First-principles data

LaSc2Ag [P4mm] / r²SCAN / resistivity times mean free path along worst axis: 55.3 ×10⁻¹⁶ Ω m² / spin polarisation of current: -1 %
Y2Pt6Ga [C2/m] / r²SCAN / resistivity times mean free path along worst axis: 18.3 ×10⁻¹⁶ Ω m²
Ta6Mo5Co [No. 71] / r²SCAN / resistivity times mean free path along worst axis: 15.6 ×10⁻¹⁶ Ω m²
Y3PtAg2 [No. 164] / r²SCAN / resistivity times mean free path along worst axis: 17.0 ×10⁻¹⁶ Ω m²
HfTa4B6 [No. 65] / r²SCAN / resistivity times mean free path along worst axis: 23.0 ×10⁻¹⁶ Ω m²
ordered In0.5Ga0.5 [No. 11] / r²SCAN / resistivity times mean free path along worst axis: 10.7 ×10⁻¹⁶ Ω m²
Ca3LuTi4O12 [Pm] / r2SCAN+U / resistivity times mean free path along worst axis: 51.7 ×10⁻¹⁶ Ω m² / spin polarisation of current: 100 %
AgMo6Se4S4 [No. 1] / r²SCAN / resistivity times mean free path along worst axis: 65.7 ×10⁻¹⁶ Ω m²
Ca2MgZnN [No. 123] / r²SCAN / resistivity times mean free path along worst axis: 31.9 ×10⁻¹⁶ Ω m²
Mn2SnS4 [No. 10] / r²SCAN / resistivity times mean free path along worst axis: 61.5 ×10⁻¹⁶ Ω m² / spin polarisation of current: 42 %
Zr2TaRu3 [No. 65] / r²SCAN / resistivity times mean free path along worst axis: 15.4 ×10⁻¹⁶ Ω m²
La6Ag5Sb [Immm] / r²SCAN / resistivity times mean free path along worst axis: 26.5 ×10⁻¹⁶ Ω m² / spin polarisation of current: -7 %